Calculated properties

1. B2 PtSc (space group #221): DFT-PBE shear modulus 41 GPa, Young's modulus 112 GPa
2. cubic DyMg$_{7}$ intermetallic (space group #225), nonmagnetic calculation: DFT-PBE shear modulus 12 GPa, Young's modulus 33 GPa